Computed values

r²SCAN run on Al24B7CuN32 [P1] (remark: the magnetic order is undecided) finished: largest atomic moment = 0.63 μB, magnetisation = 0.04 T, lead of parallel spins over the best other order = 0.0 meV per magnetic atom
r2SCAN+rVV10 run on GeSe2Y3 [Immm] finished: density = 5.65 g/cm³, energy above competing phases = -8 meV/atom, cohesive energy = 5.59 eV/atom, states at Fermi level = 0.27 per eV per atom
HSE06 run on CaO5Te2 [P21/c] finished: calculated band gap = 4.61 eV
r2SCAN+rVV10 run on Nb3Te2 [I4/mmm] finished: density = 7.84 g/cm³, energy above competing phases = -1 meV/atom, cohesive energy = 5.44 eV/atom, states at Fermi level = 0.51 per eV per atom
RPA, on RPBE's structures run on As3Pd2Sr3(001) surface [Cmcm] finished: adsorption energy of H in the RPA = -0.19 eV
r²SCAN run on AgMgF3 [R-3c] finished: formation energy = -2.77 eV/atom
a search for hops corrected in HSE06 (with a learned potential, which alone relaxed some or all structures) run on SrLaMnTaO6 [Pc] finished: migration barrier for interstitial H in all three directions, by HSE06 = 0.649 eV
r²SCAN run on InO4Ru(010) surface [P2/c] finished: surface energy = 1.09 J/m2
an optimally tuned hybrid with spin-orbit coupling run on chalcopyrite CuAlS2 [I-42d] finished: calculated band gap = 3.56 eV [experiment: band gap 3.5 eV (chalcopyrite)]
HSEsol run on sodalite-type Al6Ca4O13 finished: calculated least direct gap = 5.57 eV, density = 2.64 g/cm³, energy above competing phases = 61 meV/atom [experiment: density 2.5 g/cm³ (sodalite type, single crystal, directly measured density)]
HSE06 run on NaP2S6Tb [P-1] (remark: 4f levels left out) finished: calculated least direct gap = 3.61 eV, calculated band gap with spin-orbit coupling = 3.56 eV
r²SCAN run on Rh3Ge4 [Pnma], (011) surface finished: work function = 4.69 eV
r²SCAN run on TiS [P-6m2], (11-22) surface finished: work function = 3.08 eV
r²SCAN run on NSi36Ti18 [Amm2], treated as non-magnetic finished: formation energy = -0.50 eV/atom
r2SCAN+rVV10 run on AgN2P(100) surface [I-42d] finished: surface energy = 1.95 J/m2
r²SCAN run on CaZnBi2 [P4/nmm] finished: magnetic moment = 0.00 μB/atom
r²SCAN run on Bi2La3Te [Immm] finished: density = 7.39 g/cm³, energy above competing phases = -1 meV/atom, cohesive energy = 4.62 eV/atom, states at Fermi level = 0.37 per eV per atom
r²SCAN run on CuMg2InS4 [I-42m] finished: density = 3.36 g/cm³, energy above competing phases = 28 meV/atom, cohesive energy = 3.82 eV/atom
r²SCAN run on CdIn2SnN4 [I-42m], (001) surface finished: surface energy = 1.70 J/m2
r²SCAN run on Co3Ru4(11-20) surface [R-3m] (remark: perhaps lowered by a distortion) finished: surface energy = 2.30 J/m2
r2SCAN+rVV10 run on BOsTa(311) surface [Pmma] finished: work function = 4.91 eV
r²SCAN run on BaBiNO5(041) surface [Cm] finished: surface energy = 0.40 J/m2
HSE06 without dispersion (on r2SCAN+rVV10's structures) run on BiLiO2 [Ibam], scheme: MBD-FI, parts: layers finished: exfoliation energy in HSE06 without a dispersion term = 3.2 meV/Å²
r²SCAN run on CGa2Mo2(0001) surface [P63/mmc] finished: work function = 4.58 eV